First-principles data

According to PBEsol, B12LaPb (space group P4/mmm, tetragonal) (-2% biaxial strain in the (001) plane) has a density of states within about 0.4 eV of the Fermi level of 0.088 states/eV per atom, an energy relative to the unstrained cell of 12.86 meV/atom and a mean in-plane stress, positive in tension of -10.24 GPa.

According to PBE, Au2CuSn3 (space group C2/m, monoclinic) (+2% uniaxial strain along [010], other dimensions held) has a density of states within about 0.4 eV of the Fermi level of 0.377 states/eV per atom and a uniaxial stress, positive in tension of 1.775 GPa.

At the PBEsol level, ZrTa2Nb3N6 (space group C2/m) shows a density of states within about 0.4 eV of the Fermi level of 0.406 states/eV per atom.

At the PBE level, KO9W3 (space group P6mm, hexagonal) (+0.8% uniaxial strain along [0001]) shows a density of states within about 0.4 eV of the Fermi level of 0.130 states/eV per atom, an energy relative to the unstrained cell of 1.354 meV/atom and a uniaxial stress, positive in tension of 4.073 GPa.

At the LDA level, Sn2V (space group Fddd, orthorhombic) (+1.6% uniaxial strain along [010]) shows a density of states within about 0.4 eV of the Fermi level of 0.698 states/eV per atom.

According to PBE, ZrMoCS (space group P-6m2) (P-6m2 order with 100% unlike pairs) has a density of states within about 0.4 eV of the Fermi level of 0.497 states/eV per atom.

At the r2SCAN level, TaSn4S10 (space group P-3m1) (+1.6% uniaxial strain along [1-100]) shows a density of states within about 0.4 eV of the Fermi level of 0.167 states/eV per atom.

According to PBE, Nb3O8Zr (space group I-42m, tetragonal) (+0.75% biaxial strain in the (110) plane) (remark: doubtful: the cells may differ in a second way, such as a distortion that only some of them made, so their differences needn't come from the stated change) has a density of states within about 0.4 eV of the Fermi level of 0.678 states/eV per atom.